First-principles data

[SevenNet-l3i5+D3(BJ) (machine-learned potential)] triclinic C16H10ZnN4O2 [P-1], -1.2% uniaxial strain along [100]: energy relative to the unstrained structure = 0.047 meV atom⁻¹, uniaxial tensile stress (negative in compression) = -0.092 GPa
[r²SCAN+D3(BJ)] monoclinic HfS3 [P21/m], +1.5% uniaxial strain along [100]: energy relative to the unstrained structure = 1.445 meV atom⁻¹, uniaxial tensile stress (negative in compression) = 1.588 GPa
[CHGNet 0.3.0 (machine-learned potential)] brookite TiO2 [Pbca], +0.75% biaxial strain in the (001) plane: energy relative to the unstrained structure = 0.879 meV atom⁻¹, mean in-plane stress σ_∥ (positive = tensile) = 1.651 GPa
[r²SCAN+D3(BJ)] Te2Se [R3m], -2.4% biaxial strain in the (0001) plane: energy relative to the unstrained structure = 9.466 meV atom⁻¹, mean in-plane stress σ_∥ (positive = tensile) = -2.111 GPa
[EAM (force field)] rhombohedral Co5Cu3 [R-3m], +2.25% biaxial strain in the (0001) plane: energy relative to the unstrained structure = 10.33 meV atom⁻¹, mean in-plane stress σ_∥ (positive = tensile) = 5.924 GPa
[DFT (LDA)] Ca2NCl [R-3m], +3% shear strain between [1-100] and [11-20]: energy relative to the unstrained structure = 2.597 meV atom⁻¹, shear stress = 1.545 GPa
[PET-OMat-S (machine-learned potential)] orthorhombic MgCd3Ga5 [Fmm2], +2.4% shear strain between [100] and [001]: energy relative to the unstrained structure = 0.267 meV atom⁻¹, shear stress = 0.159 GPa
[MACE-MPA-0 (machine-learned potential)] cubic CuVO3 [Im-3], +1.6% biaxial strain in the (111) plane, other dimensions held (remark: doubtful: the cells may differ in a second way, such as a distortion that only some of them made, so their differences needn't come from the stated change): energy relative to the unstrained structure = 1.864 meV atom⁻¹, mean in-plane stress σ_∥ (positive = tensile) = 4.214 GPa
[DFT-r2SCAN] tetragonal ordered Cs0.5Na0.5Br [P4/nmm], +1.5% biaxial strain in the (001) plane, other dimensions held: energy relative to the unstrained structure = 1.961 meV atom⁻¹, mean in-plane stress σ_∥ (positive = tensile) = 0.534 GPa
[DFT-r2SCAN] cubic Mg6GeO8 [Fm-3m], +0.8% biaxial strain in the (001) plane: energy relative to the unstrained structure = 1.017 meV atom⁻¹, mean in-plane stress σ_∥ (positive = tensile) = 2.382 GPa
[DFT-r2SCAN] rhombohedral GaBPAs [R3m], +1.2% biaxial strain in the (0001) plane: energy relative to the unstrained structure = 3.547 meV atom⁻¹, mean in-plane stress σ_∥ (positive = tensile) = 2.789 GPa
[PET-OMat-S (machine-learned potential)] TaRuCoGa [F-43m], +1% biaxial strain in the (111) plane: energy relative to the unstrained structure = 3.410 meV atom⁻¹, mean in-plane stress σ_∥ (positive = tensile) = 3.756 GPa
[Tersoff (force field)] trigonal GeSi2 [P-3m1], +1.2% biaxial strain in the (0001) plane: energy relative to the unstrained structure = 3.767 meV atom⁻¹, mean in-plane stress σ_∥ (positive = tensile) = 2.373 GPa
[PET-OMat-S (machine-learned potential)] rhombohedral BaMoF6 [R-3], +3.38% shear strain between [11-20] and [0001]: energy relative to the unstrained structure = 2.126 meV atom⁻¹, shear stress = 0.864 GPa
[rigid-ion Morse (force field)] ScCr2AlO6 [R3], +0.8% uniaxial strain along [0001]: energy relative to the unstrained structure = 0.558 meV atom⁻¹, uniaxial tensile stress (negative in compression) = 2.252 GPa
[DFT (LDA)] gamma-ZrH [P42/mmc], +1.6% biaxial strain in the (001) plane, other dimensions held: energy relative to the unstrained structure = 4.785 meV atom⁻¹, mean in-plane stress σ_∥ (positive = tensile) = 3.877 GPa